Relaxed structures from a DFT study of TiF4 adsorbed on Al-terminated Al3Ti(110) precovered with 17.1 Al per nm²

They can include metastable forms and reference structures, such as a clean host or a free molecule. Learned potentials proposed many of the starting structures, and made any amorphous part.

A slab (Al90F4Ti19), relaxed in rev-vdW-DF2 with the first 48 atoms held:
113
Lattice="10.842 0 0 -2.7105 12.9145 0 0 0 30" pbc="T T F"
Al 1.355 2.152 6
Al 4.066 2.152 6
Al 6.776 2.152 6
Al 9.487 2.152 6
Al -1.355 6.457 6
Al 1.355 6.457 6
Al 4.066 6.457 6
Al 6.776 6.457 6
Al -1.355 10.762 6
Al 1.355 10.762 6
Al 4.066 10.762 6
Al 6.776 10.762 6
Al 0 0 7.355
Ti 2.711 0 7.355
Al 5.421 0 7.355
Ti 8.132 0 7.355
Ti 0 4.305 7.355
Al 2.71 4.305 7.355
Ti 5.421 4.305 7.355
Al 8.132 4.305 7.355
Al 0 8.61 7.355
Ti 2.711 8.61 7.355
Al 5.421 8.61 7.355
Ti 8.131 8.61 7.355
Al 1.355 2.152 8.71
Al 4.066 2.152 8.71
Al 6.776 2.152 8.71
Al 9.487 2.152 8.71
Al -1.355 6.457 8.71
Al 1.355 6.457 8.71
Al 4.066 6.457 8.71
Al 6.776 6.457 8.71
Al -1.355 10.762 8.71
Al 1.355 10.762 8.71
Al 4.066 10.762 8.71
Al 6.776 10.762 8.71
Ti 0 0 10.066
Al 2.711 0 10.066
Ti 5.421 0 10.066
Al 8.132 0 10.066
Al 0 4.305 10.066
Ti 2.71 4.305 10.066
Al 5.421 4.305 10.066
Ti 8.132 4.305 10.066
Ti 0 8.61 10.066
Al 2.711 8.61 10.066
Ti 5.421 8.61 10.066
Al 8.131 8.61 10.066
Al 1.355 2.152 11.408
Al 4.066 2.152 11.409
Al 6.776 2.152 11.409
Al 9.487 2.152 11.41
Al -1.356 6.457 11.408
Al 1.355 6.457 11.409
Al 4.066 6.457 11.408
Al 6.776 6.457 11.409
Al -1.355 10.762 11.409
Al 1.355 10.762 11.407
Al 4.066 10.762 11.41
Al 6.776 10.762 11.409
Ti 2.71 0 12.714
Ti 8.131 -0.001 12.713
Ti 0 4.305 12.712
Ti 5.421 4.305 12.712
Ti 2.71 8.609 12.713
Ti 8.132 8.608 12.712
Al 0 -0.001 12.861
Al 5.421 -0.001 12.861
Al 2.711 4.303 12.857
Al 8.131 4.302 12.86
Al 0 8.609 12.856
Al 5.421 8.609 12.86
Al 6.776 2.15 14.132
Al 9.487 2.15 14.132
Al 1.355 2.151 14.131
Al 4.065 2.152 14.13
Al 1.356 6.454 14.13
Al 4.066 6.455 14.13
Al 6.776 6.454 14.13
Al 9.486 6.453 14.131
Al -1.355 10.76 14.127
Al 1.355 10.76 14.128
Al 4.066 10.76 14.132
Al 6.776 10.76 14.132
Al -0.001 4.3 15.517
Al 5.421 4.303 15.517
Al 2.712 8.601 15.516
Al 8.129 8.6 15.515
Al 0 12.911 15.519
Al 5.421 12.909 15.518
Al 2.71 4.299 15.735
Al 8.131 4.296 15.741
Al 0 8.591 15.725
Al 5.421 8.603 15.74
Al 2.71 12.908 15.742
Al 8.132 12.906 15.742
Al 1.355 2.148 16.972
Al 4.066 2.149 16.968
Al 6.775 2.145 16.973
Al 9.488 2.144 16.969
Al 1.356 6.447 16.968
Al 4.065 6.449 16.971
Al 6.776 6.449 16.966
Al 9.486 6.447 16.972
Al -1.356 10.74 16.954
Al 1.356 10.739 16.959
Al 4.066 10.754 16.968
Al 6.776 10.752 16.973
F 1.278 0.004 19.714
F 4.161 0.129 19.698
Ti 0.037 12.438 20.581
F 0.113 10.681 20.73
F 2.726 0.243 22.19

A slab (Al90F4Ti19), relaxed in rev-vdW-DF2 with the first 48 atoms held:
113
Lattice="10.842 0 0 -2.7105 12.9145 0 0 0 30" pbc="T T F"
Al 1.355 2.152 6
Al 4.066 2.152 6
Al 6.776 2.152 6
Al 9.487 2.152 6
Al -1.355 6.457 6
Al 1.355 6.457 6
Al 4.066 6.457 6
Al 6.776 6.457 6
Al -1.355 10.762 6
Al 1.355 10.762 6
Al 4.066 10.762 6
Al 6.776 10.762 6
Al 0 0 7.355
Ti 2.711 0 7.355
Al 5.421 0 7.355
Ti 8.132 0 7.355
Ti 0 4.305 7.355
Al 2.71 4.305 7.355
Ti 5.421 4.305 7.355
Al 8.132 4.305 7.355
Al 0 8.61 7.355
Ti 2.711 8.61 7.355
Al 5.421 8.61 7.355
Ti 8.131 8.61 7.355
Al 1.355 2.152 8.71
Al 4.066 2.152 8.71
Al 6.776 2.152 8.71
Al 9.487 2.152 8.71
Al -1.355 6.457 8.71
Al 1.355 6.457 8.71
Al 4.066 6.457 8.71
Al 6.776 6.457 8.71
Al -1.355 10.762 8.71
Al 1.355 10.762 8.71
Al 4.066 10.762 8.71
Al 6.776 10.762 8.71
Ti 0 0 10.066
Al 2.711 0 10.066
Ti 5.421 0 10.066
Al 8.132 0 10.066
Al 0 4.305 10.066
Ti 2.71 4.305 10.066
Al 5.421 4.305 10.066
Ti 8.132 4.305 10.066
Ti 0 8.61 10.066
Al 2.711 8.61 10.066
Ti 5.421 8.61 10.066
Al 8.131 8.61 10.066
Al 1.355 2.152 11.409
Al 4.066 2.152 11.41
Al 6.776 2.152 11.408
Al 9.487 2.152 11.409
Al -1.355 6.457 11.409
Al 1.355 6.457 11.41
Al 4.066 6.457 11.409
Al 6.776 6.457 11.41
Al -1.355 10.762 11.409
Al 1.355 10.762 11.408
Al 4.066 10.762 11.409
Al 6.776 10.762 11.408
Ti 2.711 0 12.713
Ti 8.132 -0.001 12.711
Ti 0 4.305 12.715
Ti 5.421 4.305 12.715
Ti 2.711 8.609 12.712
Ti 8.132 8.611 12.71
Al 2.711 4.304 12.861
Al 8.132 4.305 12.859
Al 0 8.61 12.859
Al 5.421 8.609 12.859
Al -2.71 12.913 12.859
Al 2.711 12.913 12.859
Al 1.355 2.151 14.133
Al 4.066 2.151 14.132
Al 6.777 2.151 14.129
Al 9.487 2.151 14.128
Al -1.355 6.459 14.13
Al 1.355 6.457 14.132
Al 4.066 6.457 14.133
Al 6.776 6.459 14.13
Al -1.355 10.761 14.13
Al 1.355 10.76 14.13
Al 4.066 10.76 14.13
Al 6.776 10.761 14.13
Al 0 4.303 15.522
Al 5.421 4.303 15.522
Al 2.711 8.605 15.517
Al 8.131 8.61 15.513
Al 0 12.913 15.517
Al 5.421 12.913 15.513
Al 2.711 4.301 15.74
Al 8.132 4.304 15.732
Al 0 8.604 15.739
Al 5.421 8.605 15.741
Al -2.709 12.91 15.737
Al 2.71 12.909 15.736
Al 1.355 2.148 16.975
Al 4.067 2.148 16.969
Al 6.776 2.144 16.962
Al 9.488 2.144 16.957
Al -1.354 6.454 16.973
Al 1.355 6.453 16.97
Al 4.066 6.453 16.975
Al 6.776 6.454 16.968
Al -1.355 10.758 16.966
Al 1.355 10.757 16.971
Al 4.067 10.758 16.966
Al 6.776 10.759 16.971
F 6.691 4.417 19.67
F 9.59 4.409 19.661
Ti 8.141 3.832 20.506
F 8.136 2.07 20.618
F 8.148 4.498 22.138

A slab (Al90F4Ti19), relaxed in rev-vdW-DF2 with the first 48 atoms held:
113
Lattice="10.842 0 0 -2.7105 12.9145 0 0 0 30" pbc="T T F"
Al 1.355 2.152 6
Al 4.066 2.152 6
Al 6.776 2.152 6
Al 9.487 2.152 6
Al -1.355 6.457 6
Al 1.355 6.457 6
Al 4.066 6.457 6
Al 6.776 6.457 6
Al -1.355 10.762 6
Al 1.355 10.762 6
Al 4.066 10.762 6
Al 6.776 10.762 6
Al 0 0 7.355
Ti 2.711 0 7.355
Al 5.421 0 7.355
Ti 8.132 0 7.355
Ti 0 4.305 7.355
Al 2.71 4.305 7.355
Ti 5.421 4.305 7.355
Al 8.132 4.305 7.355
Al 0 8.61 7.355
Ti 2.711 8.61 7.355
Al 5.421 8.61 7.355
Ti 8.131 8.61 7.355
Al 1.355 2.152 8.71
Al 4.066 2.152 8.71
Al 6.776 2.152 8.71
Al 9.487 2.152 8.71
Al -1.355 6.457 8.71
Al 1.355 6.457 8.71
Al 4.066 6.457 8.71
Al 6.776 6.457 8.71
Al -1.355 10.762 8.71
Al 1.355 10.762 8.71
Al 4.066 10.762 8.71
Al 6.776 10.762 8.71
Ti 0 0 10.066
Al 2.711 0 10.066
Ti 5.421 0 10.066
Al 8.132 0 10.066
Al 0 4.305 10.066
Ti 2.71 4.305 10.066
Al 5.421 4.305 10.066
Ti 8.132 4.305 10.066
Ti 0 8.61 10.066
Al 2.711 8.61 10.066
Ti 5.421 8.61 10.066
Al 8.131 8.61 10.066
Al 1.355 2.152 11.407
Al 4.065 2.152 11.41
Al 6.776 2.152 11.409
Al 9.487 2.152 11.409
Al -1.355 6.457 11.408
Al 1.355 6.457 11.41
Al 4.065 6.457 11.409
Al 6.777 6.457 11.41
Al -1.355 10.762 11.409
Al 1.355 10.762 11.408
Al 4.066 10.762 11.409
Al 6.776 10.762 11.408
Ti 2.71 -0.001 12.713
Ti 0 4.305 12.714
Ti 5.421 4.304 12.713
Ti 2.71 8.61 12.712
Ti 8.132 8.61 12.712
Ti 5.421 12.913 12.713
Al 0 0 12.856
Al 5.421 -0.001 12.86
Al 2.71 4.304 12.861
Al 8.131 4.304 12.861
Al 0 8.608 12.857
Al 5.421 8.607 12.86
Al 1.355 2.151 14.128
Al 4.066 2.151 14.132
Al 6.776 2.151 14.132
Al 9.487 2.151 14.127
Al -1.355 6.457 14.13
Al 1.355 6.457 14.13
Al 4.065 6.455 14.132
Al 6.776 6.455 14.132
Al -1.355 10.759 14.13
Al 1.355 10.76 14.13
Al 4.065 10.759 14.13
Al 6.776 10.758 14.131
Al 0 4.302 15.52
Al 5.421 4.301 15.518
Al 2.71 8.608 15.517
Al 8.131 8.605 15.516
Al 0.002 12.907 15.516
Al 5.419 12.906 15.516
Al 2.71 4.3 15.742
Al 8.132 4.298 15.741
Al 0 8.605 15.735
Al 5.421 8.602 15.74
Al 2.71 12.909 15.74
Al 8.131 12.897 15.725
Al 1.356 2.131 16.959
Al 4.066 2.146 16.968
Al 6.776 2.145 16.973
Al 9.486 2.131 16.955
Al 1.355 6.455 16.968
Al 4.065 6.452 16.973
Al 6.777 6.45 16.968
Al 9.486 6.454 16.973
Al -1.355 10.753 16.968
Al 1.355 10.755 16.971
Al 4.066 10.755 16.966
Al 6.775 10.753 16.972
F 9.401 4.348 19.706
F 1.442 4.406 19.702
Ti 0.013 3.836 20.581
F 0.048 2.077 20.735
F 0.001 4.558 22.189

A slab (Al90F4Ti19), relaxed in rev-vdW-DF2 with the first 48 atoms held:
113
Lattice="10.842 0 0 -2.7105 12.9145 0 0 0 30" pbc="T T F"
Al 1.355 2.152 6
Al 4.066 2.152 6
Al 6.776 2.152 6
Al 9.487 2.152 6
Al -1.355 6.457 6
Al 1.355 6.457 6
Al 4.066 6.457 6
Al 6.776 6.457 6
Al -1.355 10.762 6
Al 1.355 10.762 6
Al 4.066 10.762 6
Al 6.776 10.762 6
Al 0 0 7.355
Ti 2.711 0 7.355
Al 5.421 0 7.355
Ti 8.132 0 7.355
Ti 0 4.305 7.355
Al 2.71 4.305 7.355
Ti 5.421 4.305 7.355
Al 8.132 4.305 7.355
Al 0 8.61 7.355
Ti 2.711 8.61 7.355
Al 5.421 8.61 7.355
Ti 8.131 8.61 7.355
Al 1.355 2.152 8.71
Al 4.066 2.152 8.71
Al 6.776 2.152 8.71
Al 9.487 2.152 8.71
Al -1.355 6.457 8.71
Al 1.355 6.457 8.71
Al 4.066 6.457 8.71
Al 6.776 6.457 8.71
Al -1.355 10.762 8.71
Al 1.355 10.762 8.71
Al 4.066 10.762 8.71
Al 6.776 10.762 8.71
Ti 0 0 10.066
Al 2.711 0 10.066
Ti 5.421 0 10.066
Al 8.132 0 10.066
Al 0 4.305 10.066
Ti 2.71 4.305 10.066
Al 5.421 4.305 10.066
Ti 8.132 4.305 10.066
Ti 0 8.61 10.066
Al 2.711 8.61 10.066
Ti 5.421 8.61 10.066
Al 8.131 8.61 10.066
Al 1.355 2.152 11.409
Al 4.066 2.152 11.41
Al 6.776 2.152 11.408
Al 9.487 2.152 11.409
Al -1.355 6.457 11.409
Al 1.355 6.457 11.41
Al 4.066 6.457 11.409
Al 6.776 6.457 11.41
Al -1.355 10.762 11.409
Al 1.355 10.762 11.408
Al 4.066 10.762 11.409
Al 6.776 10.762 11.408
Ti 2.71 0 12.712
Ti 8.131 -0.001 12.711
Ti 0 4.305 12.715
Ti 5.421 4.305 12.715
Ti 2.71 8.609 12.712
Ti 8.131 8.611 12.71
Al 0 -0.001 12.859
Al 2.71 4.304 12.861
Al 8.131 4.305 12.859
Al 0 8.61 12.859
Al 5.421 8.609 12.859
Al 2.71 12.913 12.859
Al 1.355 2.151 14.133
Al 4.066 2.151 14.132
Al 6.776 2.151 14.129
Al 9.486 2.151 14.128
Al -1.355 6.459 14.131
Al 1.355 6.457 14.132
Al 4.066 6.457 14.133
Al 6.776 6.459 14.13
Al -1.355 10.761 14.13
Al 1.355 10.761 14.13
Al 4.066 10.76 14.13
Al 6.776 10.761 14.13
Al 0 4.304 15.522
Al 5.421 4.303 15.522
Al 2.71 8.606 15.517
Al 8.131 8.611 15.514
Al 0 12.913 15.517
Al 5.421 12.913 15.513
Al 2.71 4.302 15.74
Al 8.131 4.305 15.732
Al 0 8.605 15.739
Al 5.421 8.605 15.741
Al -2.709 12.91 15.737
Al 2.709 12.909 15.736
Al 1.354 2.149 16.975
Al 4.066 2.148 16.969
Al 6.775 2.144 16.961
Al 9.487 2.145 16.956
Al -1.355 6.455 16.973
Al 1.355 6.454 16.971
Al 4.065 6.454 16.975
Al 6.775 6.455 16.968
Al -1.356 10.758 16.966
Al 1.355 10.758 16.971
Al 4.066 10.759 16.966
Al 6.775 10.76 16.972
F 6.671 4.411 19.669
F 9.571 4.379 19.673
Ti 8.114 3.81 20.507
F 8.095 2.046 20.609
F 8.12 4.465 22.143

A slab (Al90F4Ti19), relaxed in rev-vdW-DF2 with the first 48 atoms held:
113
Lattice="10.842 0 0 -2.7105 12.9145 0 0 0 30" pbc="T T F"
Al 1.355 2.152 6
Al 4.066 2.152 6
Al 6.776 2.152 6
Al 9.487 2.152 6
Al -1.355 6.457 6
Al 1.355 6.457 6
Al 4.066 6.457 6
Al 6.776 6.457 6
Al -1.355 10.762 6
Al 1.355 10.762 6
Al 4.066 10.762 6
Al 6.776 10.762 6
Al 0 0 7.355
Ti 2.711 0 7.355
Al 5.421 0 7.355
Ti 8.132 0 7.355
Ti 0 4.305 7.355
Al 2.71 4.305 7.355
Ti 5.421 4.305 7.355
Al 8.132 4.305 7.355
Al 0 8.61 7.355
Ti 2.711 8.61 7.355
Al 5.421 8.61 7.355
Ti 8.131 8.61 7.355
Al 1.355 2.152 8.71
Al 4.066 2.152 8.71
Al 6.776 2.152 8.71
Al 9.487 2.152 8.71
Al -1.355 6.457 8.71
Al 1.355 6.457 8.71
Al 4.066 6.457 8.71
Al 6.776 6.457 8.71
Al -1.355 10.762 8.71
Al 1.355 10.762 8.71
Al 4.066 10.762 8.71
Al 6.776 10.762 8.71
Ti 0 0 10.066
Al 2.711 0 10.066
Ti 5.421 0 10.066
Al 8.132 0 10.066
Al 0 4.305 10.066
Ti 2.71 4.305 10.066
Al 5.421 4.305 10.066
Ti 8.132 4.305 10.066
Ti 0 8.61 10.066
Al 2.711 8.61 10.066
Ti 5.421 8.61 10.066
Al 8.131 8.61 10.066
Al 1.355 2.152 11.407
Al 4.066 2.152 11.41
Al 6.776 2.152 11.409
Al 9.487 2.152 11.409
Al -1.355 6.457 11.408
Al 1.355 6.457 11.409
Al 4.065 6.457 11.409
Al 6.777 6.457 11.41
Al -1.355 10.762 11.409
Al 1.355 10.762 11.408
Al 4.066 10.762 11.409
Al 6.776 10.762 11.408
Ti 2.71 -0.001 12.712
Ti 8.132 -0.001 12.713
Ti 0 4.305 12.714
Ti 5.421 4.304 12.713
Ti 2.71 8.61 12.712
Ti 8.132 8.61 12.712
Al 0 0 12.856
Al 5.421 -0.001 12.86
Al 2.711 4.304 12.861
Al 8.131 4.304 12.861
Al 0 8.608 12.857
Al 5.421 8.607 12.86
Al 1.355 2.151 14.128
Al 4.066 2.151 14.132
Al 6.776 2.151 14.132
Al 9.487 2.151 14.128
Al -1.355 6.457 14.13
Al 1.355 6.457 14.13
Al 4.065 6.455 14.132
Al 6.776 6.455 14.132
Al -1.355 10.759 14.13
Al 1.355 10.76 14.13
Al 4.066 10.759 14.13
Al 6.776 10.758 14.131
Al 0 4.302 15.52
Al 5.421 4.301 15.518
Al 2.711 8.608 15.516
Al 8.131 8.606 15.517
Al 0.002 12.906 15.516
Al 5.419 12.906 15.516
Al 2.71 4.299 15.741
Al 8.132 4.298 15.742
Al 0 8.605 15.735
Al 5.421 8.602 15.74
Al 2.71 12.909 15.74
Al 8.132 12.897 15.725
Al 1.356 2.131 16.959
Al 4.066 2.145 16.968
Al 6.776 2.145 16.973
Al 9.486 2.131 16.955
Al -1.355 6.454 16.973
Al 1.356 6.455 16.967
Al 4.065 6.451 16.973
Al 6.777 6.45 16.968
Al -1.355 10.753 16.968
Al 1.355 10.755 16.971
Al 4.066 10.755 16.966
Al 6.776 10.753 16.973
F 1.451 4.392 19.697
F 9.407 4.367 19.705
Ti 0.015 3.841 20.579
F 0.031 2.083 20.739
F 0.013 4.568 22.185

A slab (Al90F4Ti19, net moment 0.9 μB), relaxed in rev-vdW-DF2 with the first 48 atoms held:
113
Lattice="10.842 0 0 -2.7105 12.9145 0 0 0 30" pbc="T T F"
Al 1.355 2.152 6
Al 4.066 2.152 6
Al 6.776 2.152 6
Al 9.487 2.152 6
Al -1.355 6.457 6
Al 1.355 6.457 6
Al 4.066 6.457 6
Al 6.776 6.457 6
Al -1.355 10.762 6
Al 1.355 10.762 6
Al 4.066 10.762 6
Al 6.776 10.762 6
Al 0 0 7.355
Ti 2.711 0 7.355
Al 5.421 0 7.355
Ti 8.132 0 7.355
Ti 0 4.305 7.355
Al 2.71 4.305 7.355
Ti 5.421 4.305 7.355
Al 8.132 4.305 7.355
Al 0 8.61 7.355
Ti 2.711 8.61 7.355
Al 5.421 8.61 7.355
Ti 8.131 8.61 7.355
Al 1.355 2.152 8.71
Al 4.066 2.152 8.71
Al 6.776 2.152 8.71
Al 9.487 2.152 8.71
Al -1.355 6.457 8.71
Al 1.355 6.457 8.71
Al 4.066 6.457 8.71
Al 6.776 6.457 8.71
Al -1.355 10.762 8.71
Al 1.355 10.762 8.71
Al 4.066 10.762 8.71
Al 6.776 10.762 8.71
Ti 0 0 10.066
Al 2.711 0 10.066
Ti 5.421 0 10.066
Al 8.132 0 10.066
Al 0 4.305 10.066
Ti 2.71 4.305 10.066
Al 5.421 4.305 10.066
Ti 8.132 4.305 10.066
Ti 0 8.61 10.066
Al 2.711 8.61 10.066
Ti 5.421 8.61 10.066
Al 8.131 8.61 10.066
Al 1.357 2.155 11.401
Al 4.065 2.154 11.412
Al 6.776 2.155 11.409
Al 9.485 2.155 11.403
Al -1.356 6.46 11.405
Al 1.356 6.459 11.406
Al 4.066 6.455 11.415
Al 6.776 6.456 11.416
Al -1.355 10.761 11.411
Al 1.356 10.759 11.409
Al 4.066 10.758 11.412
Al 6.774 10.759 11.41
Ti -0.001 4.311 12.694
Ti 2.712 8.608 12.719
Ti 8.129 8.606 12.715
Ti 0.003 12.911 12.72
Ti 5.418 12.912 12.72
Al 0 0 12.844
Al 2.705 4.315 12.847
Ti 5.42 4.294 12.769
Al 8.135 4.314 12.847
Al 0 8.608 12.864
Al 5.421 8.6 12.87
Al 2.711 12.895 12.853
Al 4.059 2.142 14.101
Al 6.782 2.142 14.1
Al 1.354 2.167 14.104
Al 9.487 2.166 14.106
Al 1.357 6.459 14.125
Al 9.485 6.458 14.124
Al -1.355 10.755 14.133
Al 1.355 10.764 14.141
Al 4.067 10.763 14.139
Al 6.775 10.754 14.131
Al 4.068 6.443 14.151
Al 6.772 6.442 14.151
Al 2.705 0.003 15.542
Al 0.001 4.313 15.483
Al 2.711 8.617 15.522
Al 8.131 8.6 15.516
Al 5.424 12.91 15.539
Al 5.42 0.034 15.723
Al 5.419 4.221 15.685
Al 2.709 4.305 15.722
Al 8.133 4.292 15.717
Al 8.129 12.891 15.68
Al 0.001 8.617 15.756
Al 5.419 8.599 15.766
Al 1.318 2.171 16.889
Al 9.521 2.162 16.886
Al 3.983 2.125 17.014
Al 6.856 2.117 17.015
Al 6.785 6.444 16.974
Al 9.489 6.442 16.967
Al 1.354 6.453 16.965
Al 4.059 6.452 16.982
Al -1.358 10.764 16.968
Al 1.36 10.782 16.978
Al 4.061 10.772 16.972
Al 6.776 10.756 16.972
F 4.108 1.839 18.859
F 6.729 1.835 18.862
Ti 5.416 1.414 20.273
F 2.705 12.59 20.651
F 5.414 2.663 21.538
